1. 4H-SiC [P6$_3$mc], carbon–magnesium complex (C$_{i}$–Mg$_{Si}$), k-type Si site, M = 0 μB (q = +2), M = 1 μB (q = +1), metastable structure at q = +2: r²SCAN (remark: it has rearranged away from the named sites; the same atoms are lower as another defect) mass-weighted displacement ΔQ between the charge states (+2/+1) 1.04 amu^½ Å, largest displacement of an atom between the charge states (+2/+1) 0.13 Å
2. cubic diamond (C), substitutional gold (Au$_{C}$), net magnetization 3 μB (q = 0), 2 μB (q = -1): HSE06 mass-weighted displacement ΔQ between the charge states (0/-1) 1.35 amu^½ Å, largest displacement of an atom between the charge states (0/-1) 0.09 Å
3. α-Al2O3 [R-3c], interstitial Ni, net spin 2 μB at charge +2 and 1 μB at charge +1: HISS mass-weighted displacement ΔQ between the charge states (+2/+1) 1.42 amu^½ Å, largest displacement of an atom between the charge states (+2/+1) 0.16 Å
4. cubic In$_2$O$_3$, vacancy–gallium complex (V$_{In}$–Ga$_{In}$), on In bonded to 6 O at 2.18 Å on average and In bonded to 6 O at 2.19 Å on average, magnetization 1 μB per cell at charge -2 and 0 μB per cell at charge -3, not the lowest-energy form at charge -2: HISS (remark: one charge is never the lowest (negative U)) mass-weighted displacement ΔQ between the charge states (-2/-3) 3.12 amu^½ Å, largest displacement of an atom between the charge states (-2/-3) 0.18 Å
5. substitutional Zn on an Si site near the amorphous SiO$_2$/amorphous InGaZnO$_4$ interface, a-SiO$_2$ side, 0.8 Å from interface 2, site with 4 O nearest neighbors: HSE06 (remark: one site in one model; includes a wider rearrangement of the stack; involves a charge at which the stack's own anions bond to each other; not converged with the cell's size; this method missed its lab check; includes rebonding) mass-weighted displacement ΔQ between the charge states (0/-2) 25.3 amu^½ Å
6. H interstitial near the amorphous SiO$_2$/monolayer MoS$_2$ interface, on the a-SiO$_2$ side, 5.1 Å from interface 2, bonds: 1 O at charge +1, 1 Si at charge -1: HSE06+D3(BJ) (remark: one site in one model; its depth differs with its charge; this method missed its lab check; includes rebonding) mass-weighted displacement ΔQ between the charge states (+1/-1) 12.9 amu^½ Å
7. zinc-blende GaAs [F-43m], Sb on Ga's site, net spin 1 μB at charge +1 and 0 μB at charge 0: HISS mass-weighted displacement ΔQ between the charge states (+1/0) 3.51 amu^½ Å, largest displacement of an atom between the charge states (+1/0) 0.16 Å
8. monoclinic HfO$_2$, hydrogen–titanium complex (H$_{i}$–Ti$_{Hf}$), net spin moment: 0 μB for charge +1, 1 μB for charge 0, metastable defect configuration for charge +1: HISS mass-weighted displacement ΔQ between the charge states (+1/0) 1.73 amu^½ Å, largest displacement of an atom between the charge states (+1/0) 0.14 Å
9. sinoite (Si$_2$N$_2$O), bismuth-on-silicon substitution (Bi$_{Si}$), net magnetization 0 μB (q = -1), 1 μB (q = -2): HSE06 (remark: it has rearranged away from the named sites; one charge is never the lowest (negative U)) mass-weighted displacement ΔQ between the charge states (-1/-2) 6.08 amu^½ Å, largest displacement of an atom between the charge states (-1/-2) 0.38 Å
10. wurtzite AlN [P6$_3$mc], vacancy–gallium complex (V$_{N}$–Ga$_{Al}$), net spin moment: 0 μB for charge -1, 1 μB for charge -2, metastable defect configuration for charge -1: r²SCAN mass-weighted displacement ΔQ between the charge states (-1/-2) 2.37 amu^½ Å, largest displacement of an atom between the charge states (-1/-2) 0.18 Å
11. α-quartz SiO$_2$ [P3$_2$21], phosphorus–phosphorus complex (P$_{Si}$–P$_{Si}$), net magnetization 1 μB (q = +1), 0 μB (q = 0): r²SCAN (remark: one charge is never the lowest (negative U)) mass-weighted displacement ΔQ between the charge states (+1/0) 4.26 amu^½ Å, largest displacement of an atom between the charge states (+1/0) 0.62 Å
12. rutile SnO$_2$ [P4$_2$/mnm], osmium-on-tin substitution (Os$_{Sn}$), net magnetization 1 μB (q = +3), 0 μB (q = +2): HISS mass-weighted displacement ΔQ between the charge states (+3/+2) 2.20 amu^½ Å, largest displacement of an atom between the charge states (+3/+2) 0.09 Å
13. β-Ga$_2$O$_3$, sulfur-on-oxygen substitution (S$_{O}$), O site with Ga coordination number 3 and average bond distance 1.91 Å, supercell moment 0 μB for charge +4, 1 μB for charge +3, metastable atomic arrangement for charge +4: HISS (remark: it has rearranged away from the named sites; the same atoms are lower as another defect; one charge is never the lowest (negative U)) mass-weighted displacement ΔQ between the charge states (+4/+3) 6.68 amu^½ Å, largest displacement of an atom between the charge states (+4/+3) 0.66 Å
14. antiferrodistortive SrTiO$_3$, silver-on-titanium substitution (Ag$_{Ti}$), net magnetization 1 μB (q = -2), 0 μB (q = -3): HISS (remark: depends on the cell's size; may include a distortion of the host itself) mass-weighted displacement ΔQ between the charge states (-2/-3) 4.11 amu^½ Å, largest displacement of an atom between the charge states (-2/-3) 0.30 Å
15. diamond cubic Si [Fd-3m], B on Si's site next to interstitial Si, net spin 0 μB at charge +1 and 1 μB at charge 0: DD-r2SCAN (remark: one charge is never the lowest (negative U)) mass-weighted displacement ΔQ between the charge states (+1/0) 4.78 amu^½ Å, largest displacement of an atom between the charge states (+1/0) 0.58 Å
16. zinc-blende ZnS [F-43m], Ge on Zn's site, net spin 0 μB at charge +2 and 1 μB at charge +1: HISS mass-weighted displacement ΔQ between the charge states (+2/+1) 2.46 amu^½ Å, largest displacement of an atom between the charge states (+2/+1) 0.17 Å
17. diamond-cubic Ge, vacancy–silicon complex (V$_{Ge}$–Si$_{Ge}$), net magnetization 1 μB (q = -1), 2 μB (q = -2): HSE06 (remark: the spin is unsure; the pair isn't bound at some charges) mass-weighted displacement ΔQ between the charge states (-1/-2) 3.15 amu^½ Å, largest displacement of an atom between the charge states (-1/-2) 0.17 Å
18. anatase TiO2 [I41/amd], Mg on Ti's site, net spin 2 μB at charge +2 and 1 μB at charge +1: HSE06 (remark: the same atoms are lower as another defect) mass-weighted displacement ΔQ between the charge states (+2/+1) 2.25 amu^½ Å, largest displacement of an atom between the charge states (+2/+1) 0.17 Å
19. cuprite (Cu$_2$O), chlorine-on-oxygen substitution (Cl$_{O}$), net magnetization 0 μB (q = +1), 1 μB (q = 0): HISS (remark: it has rearranged away from the named sites; one charge is never the lowest (negative U)) mass-weighted displacement ΔQ between the charge states (+1/0) 15.84 amu^½ Å, largest displacement of an atom between the charge states (+1/0) 1.10 Å
20. Si on Hf's site near the interface of amorphous HfO2 on amorphous InGaZn4O7, 2.5 Å into the amorphous HfO2 from interface 1, at a site bonded to 7 O: HSE06 (remark: one site in one model; includes a wider rearrangement of the stack; involves a charge at which the stack's own anions bond to each other; not converged with the cell's size; this method missed its lab check; includes rebonding) mass-weighted displacement ΔQ between the charge states (+2/0) 20.3 amu^½ Å
21. cubic Y$_2$O$_3$, cobalt-on-yttrium substitution (Co$_{Y}$), Y site with O coordination number 6 and average bond distance 2.28 Å, supercell moment 6 μB for charge +2, 5 μB for charge +1, metastable atomic arrangement for charge +1: HISS (remark: the same atoms are lower as another defect; the spin is unsure) mass-weighted displacement ΔQ between the charge states (+2/+1) 2.76 amu^½ Å, largest displacement of an atom between the charge states (+2/+1) 0.16 Å
22. InGaZnO$_4$ [P2/m], vacancy–tungsten complex (V$_{Zn}$–W$_{In}$), cation-ordered model, 6-fold O-coordinated In site, mean neighbour distance 2.19 Å, spin moment 0 μB at charge +1 and 1 μB at charge 0: HSE06 mass-weighted displacement ΔQ between the charge states (+1/0) 2.03 amu^½ Å, largest displacement of an atom between the charge states (+1/0) 0.15 Å
23. wurtzite GaN, vacancy–germanium complex (V$_{N}$–Ge$_{Ga}$), net magnetization 1 μB (q = +1), 0 μB (q = 0): r²SCAN mass-weighted displacement ΔQ between the charge states (+1/0) 2.07 amu^½ Å, largest displacement of an atom between the charge states (+1/0) 0.12 Å
24. quartz-type GeO$_2$, magnesium-on-germanium substitution (Mg$_{Ge}$), net magnetization 1 μB (q = -1), 0 μB (q = -2): r²SCAN mass-weighted displacement ΔQ between the charge states (-1/-2) 3.09 amu^½ Å, largest displacement of an atom between the charge states (-1/-2) 0.21 Å
25. cubic CdTe, rhenium-on-cadmium substitution (Re$_{Cd}$), net spin moment: 0 μB for charge +1, 1 μB for charge 0, metastable defect configuration for charge 0: HISS (remark: a lower electronic state was found) mass-weighted displacement ΔQ between the charge states (+1/0) 4.48 amu^½ Å, largest displacement of an atom between the charge states (+1/0) 0.20 Å
26. interstitial oxygen near the interface between amorphous HfO$_2$ and the underlying amorphous Al$_2$O$_3$, on the a-Al$_2$O$_3$ side, 5.1 Å from interface 2, bonds: 2 O at charge +2, 3 Al at charge -2: HSE06 (remark: one site in one model; a metastable level; its depth differs with its charge; this method missed its lab check; includes rebonding) mass-weighted displacement ΔQ between the charge states (+2/+1) 10.4 amu^½ Å
27. interstitial O near the interface of Al2O3 on GaN(0001), 2.9 Å into the amorphous Al2O3 from interface 2, the N face, (000-1), of GaN against Al2O3, bonded to 2 Al + 1 O at charge 0, bonded to 4 Al at charge -2: HSE06 (remark: one site in one model; its depth differs with its charge; this method missed its lab check; includes rebonding) mass-weighted displacement ΔQ between the charge states (0/-2) 16.1 amu^½ Å
28. hexagonal La$_2$O$_3$ [P$\bar{3}$m1], vanadium-on-lanthanum substitution, net magnetization 0 μB (q = +2), 1 μB (q = +1): DD-r2SCAN mass-weighted displacement ΔQ between the charge states (+2/+1) 2.94 amu^½ Å, largest displacement of an atom between the charge states (+2/+1) 0.19 Å
29. near-interface interstitial H atom in the Al$_2$O$_3$-on-In$_{0.5}$Ga$_{0.5}$As(110) stack, 0.1 Å into the In0.5Ga0.5As from interface 2, the lower (110) face of In0.5Ga0.5As against Al2O3, bonded to 1 As at charge +1, bonded to 1 Ga at charge -1: HSE06 (remark: one site in one model; one charge is only metastable; its depth differs with its charge; this method missed its lab check; includes rebonding) mass-weighted displacement ΔQ between the charge states (+1/0) 10.2 amu^½ Å
30. monoclinic ZrO2 [P21/c], Cd on Zr's site, net spin 1 μB at charge +1 and 0 μB at charge 0: HISS (remark: the same atoms are lower as another defect) mass-weighted displacement ΔQ between the charge states (+1/0) 2.79 amu^½ Å, largest displacement of an atom between the charge states (+1/0) 0.18 Å
31. interstitial H near the interface of amorphous Al2O3 on ZnO(11-20), distance 0.8 Å into ZnO from interface 1, bonding: 1 O at q = +1, 2 Zn at q = -1: HSE06 (remark: one site in one model; one charge is only metastable; not converged with the cell's size; its depth differs with its charge; this method missed its lab check; includes rebonding) mass-weighted displacement ΔQ between the charge states (+1/-1) 17.3 amu^½ Å
32. zinc-blende InP, indium-on-phosphorus antisite (In$_{P}$), net magnetization 2 μB (q = +2), 3 μB (q = +1): r²SCAN (remark: the spin is unsure) mass-weighted displacement ΔQ between the charge states (+2/+1) 3.25 amu^½ Å, largest displacement of an atom between the charge states (+2/+1) 0.15 Å